DFT results

[r2SCAN+rVV10] As₂Se₃ glass, reaction Se-Se + H2O → Se-OH + H-Se of one molecule with one Se-Se bond, averaged over 3 representative bonds (remark: barely checked against measurements; a learned potential made the glass; probably about 0.2 eV too low, to judge by coupled cluster on molecules; many such bonds gave no path): reaction barrier measured from the free molecule and the empty glass = 1.66 eV, activation energy relative to the molecule's lowest-energy state next to the bond = 2.07 eV
[r2SCAN on r2SCAN+rVV10 geometries] Si₄O₅N₂ glass, reaction Si-N + H2 → Si-H + H-N of one molecule with one Si-N bond, one representative bond, length 1.71 Å, reacting Si center with 1 O and 3 N neighbors, departing N with 3 Si at 113° and 119° relative to the bond (remark: barely checked against measurements; a learned potential made the glass; probably about 0.2 eV too low, to judge by coupled cluster on molecules; the attacked bond doesn't fully break): reaction barrier measured from the free molecule and the empty glass = 2.71 eV, activation energy relative to the molecule's lowest-energy state next to the bond = 2.68 eV
[r2SCAN+rVV10] otherwise H-passivated 3C-SiC(001)-2×1, reaction H(g) + CH3* → CH2* + H2(g) (abstraction by a radical) at a surface Si atom, with an H-terminated Si neighbour, 1.52 nm² supercell (remark: this method missed its lab check on barriers; a lower path may exist): apparent activation energy (TS relative to the separated reactants) = 0.13 eV, barrier for the back reaction of the adsorbed products = 0.57 eV
[r2SCAN+rVV10] hydrogenated amorphous silicon (a-Si:H) containing 10% hydrogen (H₁₂Si₁₀₈ supercell), reaction Si-Si + CH3OH → Si-OCH3 + H-Si of one molecule with one Si-Si bond, one site selected for a low TS, d(Si–Si) = 2.47 Å, neighbors: 4 Si (attacked atom), 4 Si (leaving atom), angles to the bond at the leaving atom = 102°, 104°, 135° (remark: barely checked against measurements; a learned potential made the glass; other bonds change too; some cells of the glass have a lower form; probably about 0.2 eV too low, to judge by coupled cluster on molecules; the highest of 3 saddles): reaction barrier measured from the free molecule and the empty glass = 0.52 eV
[r2SCAN+rVV10] amorphous porous organosilicate (SiCOH) with a 2:3 molar ratio of methyl groups to silicon (Si₂₇C₁₈O₄₅H₅₄ structural model), reaction Si-CH3 + CH3OH → Si-OCH3 + CH4 of one molecule with one Si-CH3 bond, at a typical Si–C linkage of 1.84 Å, target Si bonded to 3 O and 1 C, leaving C to 3 H and 1 Si, with Si–C–X angles of 111°, 111° and 111° (remark: barely checked against measurements; the glass is a bond-switching model; probably about 0.2 eV too low, to judge by coupled cluster on molecules): reaction barrier measured from the free molecule and the empty glass = 1.63 eV, activation energy relative to the molecule's lowest-energy state next to the bond = 2.12 eV
[r2SCAN+rVV10] Zr₂Al₂O₇ glass, reaction Zr-O + NH3 → Zr-NH2 + H-O of one molecule with one Zr-O bond, minimum encountered when sampling such bonds (remark: barely checked against measurements; a learned potential made the glass; probably about 0.2 eV too low, to judge by coupled cluster on molecules; the search is unsure in glasses with a metal; the attacked bond doesn't fully break): reaction barrier measured from the free molecule and the empty glass = 1.03 eV
[PBE0-D3(BJ) on r2SCAN+rVV10 geometries] amorphous Si₂₈B₆P₄O₇₅ (BPSG, 3 B : 2 P : 14 Si), reaction Si-O + H2S → Si-SH + H-O of one molecule with one Si-O bond, single reaction site chosen for low E_product, 1.6 Å bond, first shell of attacked Si: 4 O, of leaving O: 1 B and 1 Si, θ(Si–O–B) = 140° (remark: barely checked against measurements; the glass is a bond-switching model; probably about 0.2 eV too low, to judge by coupled cluster on molecules): reaction barrier measured from the free molecule and the empty glass = 2.05 eV, activation energy relative to the molecule's lowest-energy state next to the bond = 2.43 eV
[r2SCAN+rVV10] silicon-rich hydrogenated amorphous silicon nitride (SiN:H) with 13% H (modelled as Si52N56H16), reaction Si-N + HBr → Si-Br + H-N of one molecule with one Si-N bond, at one 1.74 Å bond picked for a low transition state and for a low product, with the attacked Si bonded to 2 N and 2 Si, and the leaving N to 1 H and 2 Si at angles of 113° and 138° to the bond (remark: barely checked against measurements; the glass is a bond-switching model; probably about 0.2 eV too low, to judge by coupled cluster on molecules; the attacked bond doesn't fully break): reaction barrier measured from the free molecule and the empty glass = -0.08 eV, activation energy relative to the molecule's lowest-energy state next to the bond = 0.25 eV